Computed values

Formula & Space group & Case & Functional & Remark & Single-atom spring constant k$_{max}$ along the stiffest direction with all other atoms clamped [eV/Å²] & on-site force constant along the intermediate principal axis (all other atoms fixed) [eV/Å²] & Smallest eigenvalue of the on-site force-constant matrix with all other atoms held fixed [eV/Å²] \\
\hline
C-type Y$_2$O$_3$ & - & Al–vacancy defect pair (Al$_\text{Y}$–V$_\text{O}$), charge -2, C1 symmetry, atom: the defect's Al, with 2 O as neighbours & r²SCAN & - & 17.4 & 12.3 & 7.29 \\
cubic GaAs & - & Si–vacancy defect pair (Si$_\text{As}$–V$_\text{Ga}$), charge -2, C3v symmetry, atom: the defect's Si, with 3 Ga as neighbours & r²SCAN & a nearby empty level may soften the modes too much & 11.7 & 11.7 & 2.29 \\
alpha-Al$_2$O$_3$ & - & C–Ge defect pair (C$_\text{O}$–Ge$_\text{Al}$), charge +1, C1 symmetry, atom: the defect's C, with 1 Ge and 3 Al as neighbours & r²SCAN & - & 33.3 & 14.7 & 7.57 \\
rock-salt MgO & - & N–N defect pair (N$_\text{O}$–N$_\text{O}$), charge +3, C2v symmetry, atom: one of the defect's two N, with 1 N and 6 Mg as neighbours & r²SCAN & - & 90.7 & 8.61 & 5.45 \\
polar orthorhombic HfO$_2$ & Pca2$_1$ & C–Sc defect pair (C$_\text{O}$–Sc$_\text{Hf}$), charge +3, at a 3-fold site of O, C1 symmetry, atom: the defect's C, with 2 O, 1 Hf and 1 Sc as neighbours & r²SCAN & - & 52.9 & 40.5 & 13.9 \\
2H-WSe$_2$ & - & P–Re defect pair (P$_\text{Se}$–Re$_\text{W}$), 2H polytype, at the measured lattice, charge 0, Cs symmetry, atom: the defect's P, with 1 Re and 2 W as neighbours & r²SCAN & - & 15.5 & 12.1 & 11.7 \\
rhombohedral LaAlO$_3$ & - & N–vacancy defect pair (N$_\text{O}$–V$_\text{O}$), charge +3, C1 symmetry, atom: the defect's N, with 1 O, 2 Al and 4 La as neighbours & r²SCAN & - & 21.4 & 12.2 & 4.45 \\
4H-SiC & P63mc & B on Si's site next to O on C's site, 4H polytype, charge 0, Cs symmetry, atom: the defect's O, with 3 Si as neighbours & r²SCAN & - & 14.7 & 14.0 & 8.88 \\